r2SCAN predicts that Ca3FeO4 in Cm (remark: the magnetic order is undecided) has a magnetic moment of 0.0 μB per atom.
rev-vdW-DF2 predicts that Cs3Li2MgPSSe in P2_1/m, monoclinic has a formation energy per atom of -1.1 eV atom⁻¹.
r2SCAN predicts that V6O7 in R-3 has a mean atomic volume of 10 Å^3/atom.
r2SCAN predicts that Ge3ScY in P6_3/mmc, hexagonal has a volumetric mass density of 5.55 g/cm³, a ΔE vs. competing phases of 156 meV per atom, an E_coh of 4.57 eV atom⁻¹ and an electronic density of states at the Fermi level N(EF) of 0.39 per eV per atom.
r2SCAN predicts that O3RbSc10 in R3m, rhombohedral has a volumetric mass density of 3.47 g/cm³, a ΔE vs. competing phases of 105 meV per atom, an E_coh of 4.81 eV atom⁻¹ and an electronic density of states at the Fermi level N(EF) of 0.42 per eV per atom.
Experiment gives TiO2 (rutile, P42/mnm) a shear modulus of 108.1 GPa (isotropic polycrystalline average). Experiment gives TiO2 (tetragonal) a Young's modulus of 283 GPa. r2SCAN gives titanium dioxide in C2/m, monoclinic a shear modulus G of 38 GPa and a tensile modulus of 99 GPa.
r²SCAN+rVV10 predicts that Ba4IN2 in R-3m, rhombohedral has a Wulff area ratio A_{hkl}/A_total for the dominant form of 56 % and a ΔEf (5 nm particle) of -0.922 eV atom⁻¹.
HSE06 gives InNaTe2 in I4/mcm, tetragonal a calculated Eg^dir of 1.59 eV and a volumetric mass density of 5.17 g/cm³.
r2SCAN predicts that the (118) Fe2Mn6V7 surface in I4/mmm, tetragonal has a surface energy of 2.6 J/m^2.
r2SCAN predicts that HgCrO4 in Cmcm has a magnetic moment of 0.0 μB per atom.
r²SCAN+D4 predicts that zavaritskite (bismuth oxyfluoride) has a magnetic moment of 0.0 μB per atom.
r²SCAN+rVV10 predicts that Ba3GeO in P4_2/nmc, tetragonal has a volumetric mass density of 5.46 g/cm³ and an E_coh of 4.27 eV atom⁻¹.
r2SCAN predicts that KPtSn in Pnma, orthorhombic has a B0 of 60 GPa.
r2SCAN gives FeSbTi in P6_3mc, hexagonal (remark: another defect is cheaper) a minimum anti-site pair energy of 1.60 eV.
r2SCAN predicts that the (10-13) B4C6Sc5Ta3 surface in P3m1, trigonal has a surface energy of 2.5 J/m^2.
HSE06 with spin-orbit coupling where it matters, at 300 K gives zinc sulfate in I-4, tetragonal a density of states effective mass for electrons mde with the HSE06 hybrid functional of 0.59 m_e.